{"compound": "(211) pyrochlore Gd₂Hf₂O₇ surface", "method": "r2SCAN", "surface energy γ [J/m2]": 1.87}